DFT results

Crystal & Case & Functional & Remark & Result \\
\hline
Al-Ta co-doped m-HfO₂ (P21/c), 3.12 cat% Al and 3.12 cat% Ta & stress-free, one quasi-random Hf30AlTaO64 cell & r2SCAN+rVV10 & - & Bader charge of Al (average) 2.60 e; Bader charge of Hf (average) 2.72 e; Bader charge of Ta (average) 3.03 e; Bader charge of O (average) -1.36 e \\
antipolar o-HfO₂ (Pbca) with 6.25% Al cation substitution compensated by 1.56% vacancies on the O sublattice & clamped to the polar phase's (111) plane at +3% biaxial strain, in its own lowest orientation, one quasi-random Hf30Al2O63 cell & r2SCAN+rVV10 & - & Bader charge of Al (average) 2.59 e; Bader charge of Hf (average) 2.73 e; Bader charge of O (average) -1.38 e \\
antipolar orthorhombic (Pbca) Hf0.5Zr0.5O2 with Al on 6.25% of the cation sites, compensating vacancies on 1.56% of the O sites and uncompensated vacancies on 3.12% of the O sites & stress-free, one quasi-random Hf15Zr15Al2O61 cell & r2SCAN+rVV10 & some Bader basins have no nucleus & Bader charge of Al (average) 2.59 e; Bader charge of Hf (average) 2.69 e; Bader charge of Zr (average) 2.57 e; Bader charge of O (average) -1.37 e \\
wurtzite AlN doped with 25% Sb on the cation sites & stress-free, one quasi-random Al36Sb12N48 cell & r2SCAN+rVV10 & - & Bader charge of Al (average) 2.49 e; Bader charge of Sb (average) 1.49 e; Bader charge of N (average) -2.24 e \\
Sc-substituted AlN in the layered hexagonal phase, kept flat, with Sc at 33.3% cation-site occupancy & clamped to the wurtzite phase's (0001) plane at +3% biaxial strain, one quasi-random Al32Sc16N48 cell & r2SCAN+rVV10 & - & Bader charge of Al (average) 2.51 e; Bader charge of Sc (average) 1.87 e; Bader charge of N (average) -2.30 e \\
wurtzite AlN with Zn on 6.25% of the cation sites and W on 2.08% of the cation sites & stress-free, one quasi-random Al44Zn3WN48 cell & r2SCAN+rVV10 & - & Bader charge of Al (average) 2.50 e; Bader charge of Zn (average) 1.10 e; Bader charge of W (average) 2.52 e; Bader charge of N (average) -2.41 e \\
wurtzite AlN co-doped with Zn (4.17% of cation sites) and Hf (4.17% of cation sites) & stress-free, one quasi-random Al44Zn2Hf2N48 cell & r2SCAN+rVV10 & - & Bader charge of Al (average) 2.50 e; Bader charge of Zn (average) 1.09 e; Bader charge of Hf (average) 2.34 e; Bader charge of N (average) -2.43 e \\
B3-type AlN with Lu at 8.33% cation-site occupancy & stress-free, one quasi-random Al44Lu4N48 cell & r2SCAN+rVV10 & - & Bader charge of Al (average) 2.49 e; Bader charge of Lu (average) 1.91 e; Bader charge of N (average) -2.44 e \\
wurtzite Al₀.₇₅Sc₀.₂₅N co-doped with Zn (2.08% of cation sites) and Hf (2.08% of cation sites) & stress-free, one quasi-random Al34Sc12HfZnN48 cell & r2SCAN+rVV10 & - & Bader charge of Al (average) 2.49 e; Bader charge of Sc (average) 1.89 e; Bader charge of Zn (average) 1.08 e; Bader charge of Hf (average) 2.35 e; Bader charge of N (average) -2.31 e \\
wurtzite Al0.67Sc0.33N with Zn on 4.17% of the cation sites and O on 4.17% of the anion sites & stress-free, one quasi-random Al30Sc16Zn2N46O2 cell & r2SCAN+rVV10 & - & Bader charge of Al (average) 2.49 e; Bader charge of Sc (average) 1.89 e; Bader charge of Zn (average) 1.08 e; Bader charge of N (average) -2.27 e; Bader charge of O (average) -1.45 e \\
wurtzite Al₀.₇₅Sc₀.₂₅N carrying Ca on the cation sublattice at 4.17% site occupancy and O on the anion sublattice at 4.17% site occupancy & stress-free, one quasi-random Al34Sc12Ca2N46O2 cell & r2SCAN+rVV10 & - & Bader charge of Al (average) 2.50 e; Bader charge of Sc (average) 1.89 e; Bader charge of Ca (average) 1.44 e; Bader charge of N (average) -2.33 e; Bader charge of O (average) -1.70 e \\
Lu-substituted AlN in the layered hexagonal phase, kept flat, with Lu at 8.33% cation-site occupancy & clamped to the wurtzite phase's (0001) plane at +3% biaxial strain, one quasi-random Al44Lu4N48 cell & r2SCAN+rVV10 & - & Bader charge of Al (average) 2.52 e; Bader charge of Lu (average) 1.91 e; Bader charge of N (average) -2.47 e \\
NaCl-type AlN with Lu substituting 16.7% of the cations & stress-free, one quasi-random Al40Lu8N48 cell & r2SCAN+rVV10 & - & Bader charge of Al (average) 2.53 e; Bader charge of Lu (average) 1.94 e; Bader charge of N (average) -2.43 e \\
layered hexagonal (held flat) AlN with Gd on 8.33% of the cation sites & clamped to the wurtzite phase's (0001) plane at -1% biaxial strain, one quasi-random Al44Gd4N48 cell & r2SCAN+rVV10 & - & Bader charge of Al (average) 2.52 e; Bader charge of Gd (average) 1.83 e; Bader charge of N (average) -2.46 e \\
rock salt Al0.83Sc0.17N with La on 4.17% of the cation sites & stress-free, one quasi-random Al38Sc8La2N48 cell & r2SCAN+rVV10 & - & Bader charge of Al (average) 2.52 e; Bader charge of Sc (average) 1.89 e; Bader charge of La (average) 1.75 e; Bader charge of N (average) -2.38 e \\
NaCl-type Al₀.₇₅Sc₀.₂₅N with In substituting 8.33% of the cations & stress-free, one quasi-random Al32Sc12In4N48 cell & r2SCAN+rVV10 & - & Bader charge of Al (average) 2.52 e; Bader charge of Sc (average) 1.90 e; Bader charge of In (average) 1.68 e; Bader charge of N (average) -2.30 e \\
B3-type Al₀.₆₇Sc₀.₃₃N with Gd at 2.08% cation-site occupancy & stress-free, one quasi-random Al31Sc16GdN48 cell & r2SCAN+rVV10 & - & Bader charge of Al (average) 2.48 e; Bader charge of Sc (average) 1.86 e; Bader charge of Gd (average) 1.82 e; Bader charge of N (average) -2.26 e \\
wurtzite AlN doped with 8.33% La on the cation sites & (0001) film at +2% biaxial strain, one quasi-random Al44La4N48 cell & r2SCAN+rVV10 & - & Bader charge of Al (average) 2.49 e; Bader charge of La (average) 1.83 e; Bader charge of N (average) -2.43 e \\
wurtzite Al0.67Sc0.33N with Y on 8.33% of the cation sites & (0001) film at +3% biaxial strain, one quasi-random Al28Sc16Y4N48 cell & r2SCAN+rVV10 & - & Bader charge of Al (average) 2.49 e; Bader charge of Sc (average) 1.89 e; Bader charge of Y (average) 1.97 e; Bader charge of N (average) -2.24 e \\
wurtzite AlN co-doped with Be (16.7% of cation sites) and Ti (16.7% of cation sites) & stress-free, one quasi-random Al32Be8Ti8N48 cell & r2SCAN+rVV10 & - & Bader charge of Al (average) 2.50 e; Bader charge of Be (average) 1.73 e; Bader charge of Ti (average) 2.04 e; Bader charge of N (average) -2.29 e \\
wurtzite AlN with Lu on 33.3% of the cation sites & (0001) film at +2% biaxial strain, one quasi-random Al32Lu16N48 cell & r2SCAN+rVV10 & - & Bader charge of Al (average) 2.48 e; Bader charge of Lu (average) 1.94 e; Bader charge of N (average) -2.30 e \\
(Al,Ga):ZrO₂, tetragonal P42/nmc, 6.25% Al plus 6.25% Ga cation-site substitution with compensating vacancies on 3.12% of O sites & stress-free, one quasi-random Zr28Al2Ga2O62 cell & r2SCAN+rVV10 & the tetragonal cell is distorted, and is tetragonal only on average & Bader charge of Al (average) 2.59 e; Bader charge of Zr (average) 2.69 e; Bader charge of Ga (average) 2.00 e; Bader charge of O (average) -1.36 e \\
wurtzite AlN with 8.33% B on the cation sublattice, the B atoms filling neighboring basal planes in turn & stress-free, Al44B4N48 cell & r2SCAN+rVV10 & - & Bader charge of Al (average) 2.50 e; Bader charge of B (average) 2.20 e; Bader charge of N (average) -2.48 e \\
Al₀.₇₅Sc₀.₂₅N (wurtzite), Hf content 6.25% of cation sites, compensating cation vacancies 2.08% of cation sites & (0001) film at +1% biaxial strain, one quasi-random Al32Sc12Hf3N48 cell & r2SCAN+rVV10 & - & Bader charge of Al (average) 2.49 e; Bader charge of Sc (average) 1.89 e; Bader charge of Hf (average) 2.36 e; Bader charge of N (average) -2.28 e \\
B-substituted Al₀.₇₅Sc₀.₂₅N in the layered hexagonal phase, kept flat, with B at 8.33% cation-site occupancy & clamped to the wurtzite phase's (0001) plane at 0% biaxial strain, one quasi-random Al32Sc12B4N48 cell & r2SCAN+rVV10 & - & Bader charge of Al (average) 2.51 e; Bader charge of B (average) 2.27 e; Bader charge of Sc (average) 1.86 e; Bader charge of N (average) -2.33 e \\
tetragonal (P42/nmc) Hf0.5Zr0.5O2 with Al on 3.12% of the cation sites, Sc on 3.12% of the cation sites and compensating vacancies on 1.56% of the O sites & stress-free, one quasi-random Hf15Zr15AlScO63 cell & r2SCAN+rVV10 & the tetragonal cell is distorted, and is tetragonal only on average & Bader charge of Al (average) 2.59 e; Bader charge of Hf (average) 2.73 e; Bader charge of Zr (average) 2.69 e; Bader charge of Sc (average) 2.13 e; Bader charge of O (average) -1.37 e \\
layered hexagonal Al₀.₇₅Sc₀.₂₅N (layers constrained to be planar) doped with 18.8% Zn on the cation sublattice and charge-compensated by 6.25% vacancies on the N sublattice & stress-free, one quasi-random Al27Sc12Zn9N45 cell & r2SCAN+rVV10 & - & Bader charge of Al (average) 2.50 e; Bader charge of Zn (average) 1.06 e; Bader charge of Sc (average) 1.88 e; Bader charge of N (average) -2.21 e \\
Sc-substituted AlN in the layered hexagonal phase, kept flat, with Sc at 37.5% cation-site occupancy & stress-free, one quasi-random Al30Sc18N48 cell & r2SCAN+rVV10 & - & Bader charge of Al (average) 2.51 e; Bader charge of Sc (average) 1.88 e; Bader charge of N (average) -2.27 e \\
rock salt-type AlN:Zn,Ta (8.33% Zn, 4.17% Ta, relative to all cations) & stress-free, one quasi-random Al42Zn4Ta2N48 cell & r2SCAN+rVV10 & - & Bader charge of Al (average) 2.54 e; Bader charge of Ta (average) 2.67 e; Bader charge of Zn (average) 1.21 e; Bader charge of N (average) -2.44 e \\
wurtzite Al₀.₆₇Sc₀.₃₃N doped with 12.5% La on the cation sites & stress-free, one quasi-random Al26Sc16La6N48 cell & r2SCAN+rVV10 & - & Bader charge of Al (average) 2.48 e; Bader charge of Sc (average) 1.88 e; Bader charge of La (average) 1.80 e; Bader charge of N (average) -2.19 e \\
wurtzite AlN with Mg on 12.5% of the cation sites and Mo on 4.17% of the cation sites & stress-free, one quasi-random Al40Mg6Mo2N48 cell & r2SCAN+rVV10 & - & Bader charge of Al (average) 2.50 e; Bader charge of Mg (average) 1.70 e; Bader charge of Mo (average) 2.27 e; Bader charge of N (average) -2.39 e \\
wurtzite AlN doped with 16.7% La on the cation sites & (0001) film at -1% biaxial strain, one quasi-random Al40La8N48 cell & r2SCAN+rVV10 & - & Bader charge of Al (average) 2.48 e; Bader charge of La (average) 1.80 e; Bader charge of N (average) -2.37 e \\